{"compound": "OH-terminated α-cristobalite SiO2(101) bearing 4.9 single Si–OH groups per square nanometer", "system": "surface O atom (bonded to H and Si, and to Hf of the adsorbate; 0.1 Å above the adsorbate-free surface's top heavy atom; one of 2 alike) beside intact adsorbed HfF4, at a coverage of 0.61/nm²", "method": "r2SCAN on r2SCAN+rVV10 geometries", "O Bader charge (ground state) [e]": -1.48, "final-state Bader charge of O, including the core-hole charge [e]": -0.86, "highest minus lowest initial-state O 1s core-level shift (CLS) among like atoms [eV]": 0.23}